First-principles data

an O vacancy with added H near the interface of amorphous SiO2 on amorphous InGaZnO4 (model 2) (0.4 Å into the amorphous SiO2 from interface 1) was studied in r2SCAN (remark: one site in one model; includes a wider rearrangement of the stack; not checked against measurements), where its E_bind of H (isolated-atom reference, positive = stable against loss of the atom), same charge +1 with and without the atom equals 3.92 eV, its E_bind of H (isolated-atom reference, positive = stable against loss of the atom), same charge 0 with and without the atom equals 1.03 eV and its E_bind of H (isolated-atom reference, positive = stable against loss of the atom), E_F at the amorphous InGaZnO4 CBM equals 3.04 eV.